1. Mg4Pd5Bi [P4/mmm]: GGA-PBEsol (remark: without LO-TO splitting) highest Γ-point phonon frequency 323 1/cm
2. CaBiO₂I(100) surface [I4mm, #107], 4.0 Å slab: r²SCAN+D3(BJ) E_vac − E_VBM 5.82 eV
3. Zr₄RhGa [I422, #97]: OFR2 DOS near E_F (about ±0.2 eV) 0.868 states/eV per atom
4. InAl3P2As2 [P3m1], neutral As vacancy (next to 4 Al), 32-atom cell, from the pure elements: vdW-DF2 formation energy E_f 3.71 eV
5. IrNiSi(110) surface [F4̄3m, #216], 11.5 Å slab: r²SCAN+rVV10 DOS near E_F (about ±0.2 eV) 0.545 states/eV per atom
6. MoRuAl₄(010) surface [Cmmm, #65], 12.7 Å slab: PET-OMAD-S (machine-learned potential) surface energy per unit area 1.29 J/m^2
7. Hg₃SSe₂ [Cc, #9]: Stillinger-Weber (force field) volume 27.1 Å³/atom
8. Cs₂SnBr₄I₂(101) surface [I4/mmm, #139], 12.8 Å slab: r²SCAN+rVV10 electron affinity 4.83 eV
9. 1T-HfSe₂, freestanding sheet, 2L: r2SCAN meta-GGA electron affinity 4.97 eV
10. Pt₄Ni₃Sn(100) surface [I4/mmm, #139], 7.8 Å slab: AM05 net spin moment 0.24 μB per atom
11. LaAuSTe [R-3m]: rVV10 volume 29.4 Å³/atom
12. Fe2Pt [Fd-3m]: PBEsol+DMFT largest screened d-shell local moment in the paramagnetic phase 2.168 μ_B, instantaneous d-shell moment (maximum over sites) 2.555 μ_B
13. SrMg5Zn2 [Immm], neutral Mg vacancy (9-fold site), 24-atom cell, from the pure elements: r2SCAN meta-GGA formation energy E_f 1.17 eV
14. CrPO₅ [P4/n, #85], freestanding sheet, thickness 1 layer: rVV10 net spin moment 0.14 μB per atom
15. Na₂AuCoO₄(010) surface [Amm2, #38], 9.0 Å slab: HSE06 hybrid DFT (remark: not the ground state) theoretical energy band gap 2.57 eV
16. ordered WGe₀.₅Si₁.₅ [P2₁/m, #11], point defect V_Ge×, 24 atoms per supercell: GGA-PBEsol DOS near E_F (about ±0.4 eV) 0.352 states/eV per atom
17. Sc₅ZrIn₄ [P4/mmm, #123]: optB88-vdW DOS near E_F (about ±0.2 eV) 0.834 states/eV per atom
18. AuAg₅In₂ [Pbam, #55]: HISS DOS near E_F (about ±0.4 eV) 0.237 states/eV per atom
19. NiPS [Pca2₁, #29]: r2SCAN meta-GGA DOS near E_F (about ±0.4 eV) 0.571 states/eV per atom
20. SrLaO [P1̄, #2], point defect V_La× (site 2 of 2), pure-element reservoirs, 36-atom supercell: PET-OMAD-S (machine-learned potential) (remark: doubtful: it relaxed to a cell whose proportions differ from the given one's by over 8%) formation energy E_f 2.96 eV
21. HfMn₂P₂, (100) thin film, ~8 Å thick, indexed on the ordered crystal's axes: r2SCAN meta-GGA net spin moment 0.68 μB per atom
22. BaMnF₆ [R3̄m, #166]: DFT-LDA net spin moment 0.38 μB per atom
23. AlB2PAs2 [Imm2], neutral As vacancy, 30-atom cell: r²SCAN+rVV10 total spin moment per cell 1 μ_B, maximum atom-resolved spin moment 0.227 μ_B
24. AgBS₂(001) surface [C2/c, #15], 9.2 Å slab: BEEF-vdW electron affinity 4.33 eV